Simulation summary

* CsRb2I3 (P-3m1, trigonal): PBEsol polycrystalline P-wave velocity 2.306 km/s, S-wave velocity of the polycrystalline material 1.310 km/s, Debye temperature from elastic constants 123.8 K
* Li3Au (Fm-3m, cubic), -3% uniaxial strain along [001]: SCAN electronic DOS in a window of about ±0.2 eV centered on the Fermi energy 0.289 states/eV per atom, average vF 7.992 10⁵ m/s, strain energy Es 0.449 meV per atom, tension-positive uniaxial stress -0.185 GPa